First-principles data

Crystal; Space group; System; Method; Remark; Result
Ge4N4PtZn; P42/mcm; -; HISS; without LO-TO splitting; maximum zone-center phonon frequency (no LO-TO splitting) 1234 1/cm
CdS2SeZn2; I-4m2; lattice fixed to that of MgZn2S2Se; r2SCAN; -; "average distance from each atom to its closest neighbor 2.371 Å; average distance from the Cd site to its 4 nearest neighbors 2.502 Å"
NiGaAs; P4/nmm; -; PBEsol; -; "electronic DOS in a window of about ±0.2 eV centered on the Fermi energy 0.406 states/eV per atom; direction-averaged Drude plasma frequency 4.779 eV; basal-plane Drude plasma energy ħω_p 4.717 eV; bare c-axis plasma frequency ω_p,c 4.902 eV; ρ × λ (directional average) 12.40 10⁻¹⁶ Ω m²; ρλ perpendicular to the c-axis 13.09 10⁻¹⁶ Ω m²"
Mg2GeZn2O5; R3m; -; MACE-MPA-0 (machine-learned potential); without LO-TO splitting; maximum zone-center phonon frequency (no LO-TO splitting) 556 1/cm
Ti6HfAl; P-6m2; +0.5% biaxial strain in the (0001) plane; r2SCAN+SOC; -; "electronic DOS in a window of about ±0.2 eV centered on the Fermi energy 0.822 states/eV per atom; E_strained − E_unstrained 0.652 meV/atom; mean in-plane stress (negative in compression) 1.123 GPa"
Hg3PbTe4; P-43m; -; HSE06; -; volume per atom 38.5 Å³/atom
TeTi3; P63/mmc; -; r2SCAN+rVV10; -; electronic DOS in a window of about ±0.2 eV centered on the Fermi energy 1.203 states/eV per atom
Al3Ti4; I4/mmm; -; r2SCAN; -; electron-phonon resistivity at 300 K 76.1 μΩ-cm
C5Mo2TiW2; P3m1; -; MACE-MPA-0 (machine-learned potential); -; "single-crystal elastic constant C44 97.03 GPa; Poisson's ratio from the Hill-averaged bulk and shear moduli 0.329; longitudinal sound speed in the polycrystalline material 7.282 km/s; polycrystalline transverse sound velocity 3.675 km/s; Debye temperature Θ_D from the average sound velocity 562.7 K"
CdOSeSr; P63mc; -; r2SCAN; -; direction-averaged hole mass m_h (harmonic mean) 0.444 m_0
ordered Mg0.75Cd0.25S; R-3m; -; HSE06; -; calculated band-gap energy 2.86 eV
TiZn2Ga; P4/mmm; -; r2SCAN; without LO-TO splitting; maximum zone-center phonon frequency (no LO-TO splitting) 283 1/cm